First-principles data

At the SevenNet-l3i5 (machine-learned potential) level, CuRuCaSrO6 in #146 (remark: doubtful: the cell and its end members may not have kept one structure) shows an energy of mixing ΔE_mix (reference states: Ca2RuCuO6 and Sr2RuCuO6, both in space group R3) of 8.633 meV atom⁻¹.